{"formula": "thermal ALD of ZrSi₂ onto the Si-terminated ZrSi₂(021) substrate (c < a < b axis convention) from Zr(N(CH₃)₂)4, then SiH₂Cl₂", "case": "doses: 10 Pa for 2 s then 100 Pa for 10 s, with 5 s purges", "xc": "a mean-field microkinetic model on optB88-vdW//rev-vdW-DF2 (worse than guessing on published processes)", "remark": "this model missed its lab check; growth from the precursor alone may be false; the model has no sink for the precursor's carbon, so any that stays limits growth; some by-products' volatility is assumed; saturation is unsure, as dense layers rebuild the surface; unlimited, CVD-like growth from an endless supply of gas, off the film's composition, with solid ZrC favoured; the precursor alone deposits more if its residues can form a compound; not yet steady", "net Si growth per cycle (300 °C) [atoms/nm²]": 3.3, "net Zr growth per cycle (300 °C) [atoms/nm²]": 2.7, "net Si growth per cycle (400 °C) [atoms/nm²]": 0.047, "net Zr growth per cycle (400 °C) [atoms/nm²]": 1.3}